Simulation summary

1. KNbO₃/KSbO₃ heterostructure, strained to SrTiO₃ (001): a dielectric-dependent hybrid + SOC (remark: this method failed a lab check: barrier for electrons) conduction band step from KNbO₃ to KSbO₃ -1.918 eV
2. Mo₃Ge contact on AlN(10-10): r²SCAN with HSE06 band edges (remark: this method failed its lab check) electron barrier height 2.54 eV, hole barrier height 3.07 eV
3. film of Ca₂Ta₂O₇(110) on InAs(110): r²SCAN+rVV10 separation work 0.38 J m-2, shortest interfacial contact distance 2.13 Å, interfacial dipole -1.29 eV
4. In_Si substitutional defect at the Si(001)/C49-TiSi₂(010) interface, 1.69×10¹⁴ per cm²: DFT-HSE06 (remark: a nearly equal site gives another shift; the contact is strongly strained; an idealized interface; the same calculation in r2SCAN failed its lab check) site energy w.r.t. the main interface site (substitutional, bulk-like Si) 1.25 eV, E(Si site, 3rd atomic layer of Si) − E(main interface site) 0.73 eV, site energy w.r.t. the main interface site (substitutional, 1st Si atomic layer) 0.00 eV, substitutional site energy on the Si site in the first atomic layer of C49-TiSi₂, relative to the main interface site 0.14 eV, −E_seg for a dopant on the Si site in bulk C49-TiSi₂, with E_seg = E(main interface site) − E(bulk) 1.54 eV
5. La₂Si₂O₇(011)/YScO₃(100) interface: r²SCAN+rVV10 with HSE06 band edges valence band step from YScO₃ to La₂Si₂O₇ -0.11 eV, conduction band step from YScO₃ to La₂Si₂O₇ 0.53 eV
6. monolayer HfSe2 on Cr(110): r²SCAN+rVV10 (remark: the sheet didn't stay whole) unrelaxed separation energy per unit area 2.426 J m-2, interface distance d 2.169 Å, contact work function 5.029 eV, VL shift on addition of the two-dimensional layer -0.234 eV
7. Cu₂O(111)/AlGaN₂(010) [wurtzite (10-10)] interface: r²SCAN+rVV10 with HSE06 band edges valence band step from AlGaN₂ to Cu₂O 1.28 eV, conduction band step from AlGaN₂ to Cu₂O -1.15 eV
8. WIr₃ contact on BP(001): DFT-r2SCAN interface energy per unit area 1.76 J m-2
9. film of Pb(100) on RuGe(100): r²SCAN+rVV10 (remark: this method failed a lab check: work of separation) separation work 1.95 J m-2
10. Pm-3m VIr3(111) on R-3c Al2O3(01-12): r²SCAN+rVV10 shortest interfacial contact distance 2.00 Å, interfacial dipole 1.25 eV
11. crystalline W₃Ta on an Al₂O₃ substrate, with 4.5 O/nm² at the interface: DFT-r2SCAN (remark: a learned potential made the glass) vacuum work function of the electrode cleaved from the insulator 5.091 eV, unrelaxed interfacial separation energy per unit area 1.888 J m-2
12. AlGaAs2 in P-4m2: DFT-r2SCAN (remark: a coarse k-mesh leaves it low) optical relative permittivity ε_opt 9.5
13. Zn(0001) on WSi2(101) (molybdenum disilicide structure): r²SCAN+rVV10 ideal work of separation (W_sep) 1.60 J m-2, work of adhesion (capped at twice the metal surface energy) 1.15 J m-2, equilibrium wetting angle θeq 0 deg, interface spacing 1.84 Å
14. β-(Al₀.₂₅Ga₀.₇₅)₂O₃/β-Al₀.₂₅In₀.₂₅Ga₁.₅O₃ heterostructure, strained to β-Ga₂O₃ (001): a dielectric-dependent hybrid + SOC conduction band step from β-(Al0.25Ga0.75)2O3 to β-Al0.25In0.25Ga1.5O3 -0.346 eV, calculated energy gap of β-(Al0.25Ga0.75)2O3 5.391 eV, calculated energy gap of β-Al₀.₂₅In₀.₂₅Ga₁.₅O₃ 5.036 eV
15. film of MgSb₂O₆(100) on KO(010): r²SCAN+rVV10 separation work 0.69 J m-2, shortest interfacial contact distance 2.51 Å, interfacial dipole 3.92 eV
16. TaC on ZnO(10-10): r²SCAN with HSE06 band edges (remark: this method failed its lab check) electron barrier height -0.19 eV, hole barrier height 2.69 eV
17. Ge₀.₇Zr₀.₃O₂ on a GaN substrate: DFT-r2SCAN (remark: a learned potential made the glass) density ρ of the insulating film 3.943 g/cc, insulator ε∞ 2.972
18. AlAs0.0625P0.9375/GaP on GaP(001): HSE06 + SOC conduction band step from AlAs₀.₀₆₂₅P₀.₉₃₇₅ to GaP 0.614 eV, valence band step from GaP to AlAs₀.₀₆₂₅P₀.₉₃₇₅ -0.531 eV, calculated energy gap of AlAs₀.₀₆₂₅P₀.₉₃₇₅ 2.135 eV, calculated energy gap of GaP 2.218 eV
19. TiSi contact on F-terminated diamond(111): DFT-r2SCAN interface energy per unit area -3.58 J m-2
20. ZrCu₅ contact on AlN(000-1): r²SCAN with HSE06 band edges (remark: this method failed its lab check) electron barrier height 2.59 eV, hole barrier height 3.02 eV
21. Zn(0001)/TiO₂(001) (anatase type) interface: r²SCAN+rVV10 with HSE06 band edges electron barrier height 0.07 eV
22. IrNi on a HfSiO₄ substrate: DFT-r2SCAN (remark: a learned potential made the glass; this method failed a lab check: effective work function on HfO₂) effective metal work function 4.916 eV
23. Y(0001)/β-YF3-structured YF₃(010) interface: r²SCAN+rVV10 with HSE06 band edges electron barrier height 2.62 eV
24. Cu₂SiS₃(010)/BaZrO₃(110) interface: r²SCAN+rVV10 with HSE06 band edges valence band step from BaZrO₃ to Cu₂SiS₃ 2.90 eV, conduction band step from BaZrO₃ to Cu₂SiS₃ 0.72 eV